DFT results

Compound & Symmetry & System & Functional & Result \\
\hline
MnPt$_{5}$ & #65 & - & DFT-PBEsol & electronic density of states near the Fermi level (within about 0.2 eV) 1.070 states/eV per atom; DOS spin polarization near E$_{F}$ 23.84 %; largest atomic spin magnetic moment 3.720 Bohr magnetons \\
YZnSn$_{2}$ & #129 & (001) biaxial strain, ε = +0.5% & r²SCAN+SOC & electronic density of states near the Fermi level (within about 0.2 eV) 0.369 states/eV per atom; E$_{strained}$ − E$_{unstrained}$ 0.442 meV/atom; mean in-plane stress (negative in compression) 0.606 GPa \\
In$_{3}$AlAs$_{2}$Bi$_{2}$ & #42 & - & DFT (LDA) & electronic density of states near the Fermi level (within about 0.2 eV) 0.026 states/eV per atom \\
Mg$_{4}$PdSn & #97 & using the Mg$_{4}$PdAl cell parameters & DFT-PBEsol & electronic density of states near the Fermi level (within about 0.2 eV) 0.402 states/eV per atom \\
Ti$_{3}$MoIr$_{2}$ & #65 & - & DFT-PBEsol & electronic density of states near the Fermi level (within about 0.2 eV) 0.434 states/eV per atom; G$_{Hill}$ 102.4 GPa; VRH-averaged elastic modulus E 267.8 GPa; VRH Poisson's ratio 0.308; isotropic aggregate V$_{P}$ 5.595 km/s; transverse acoustic velocity v$_{T}$ in polycrystalline form 2.949 km/s \\
NbCoMo$_{4}$ & #35 & +2.4% (001) biaxial strain, out-of-plane dimension fixed & rVV10 & electronic density of states near the Fermi level (within about 0.2 eV) 0.816 states/eV per atom \\
Sc$_{4}$TiN$_{4}$ & #87 & - & DFT-r2SCAN & electronic density of states near the Fermi level (within about 0.2 eV) 0.412 states/eV per atom \\
BiCuO$_{4}$ & #65 & (001) biaxial strain, ε = +0.5% & DFT-HSE06 & electronic density of states near the Fermi level (within about 0.2 eV) 0.219 states/eV per atom; E$_{strained}$ − E$_{unstrained}$ 0.483 meV/atom; mean in-plane stress (negative in compression) 1.302 GPa \\